Simulation summary

N vacancy with 2 H atoms added near the interface between Si3N4 and the polar faces of GaN, 1.5 Å deep in a-Si3N4 on Ga-face GaN (0001), interface 1 by HISS (remark: one site in one model; a metastable level in HSE06; its rebonding leaves an atom further out short of a bond; the same calculation in HSE06 missed its lab check) → +1/0 trap level above the GaN valence band edge 3.66 eV, 0/-1 trap level above the GaN valence band edge 2.62 eV
missing N atom near the interface of an Al2SiO5 film on GaN(0001), d = 0.8 Å into GaN, interface 2: N-polar GaN(000-1)/Al2SiO5 by DFT-r2SCAN (remark: one site in one model; a metastable level in HSE06; includes a wider rearrangement of the stack; the same calculation in HSE06 missed its lab check) → +3/+2 trap level above the GaN valence band edge 0.19 eV, +2/+1 trap level above the GaN valence band edge 0.16 eV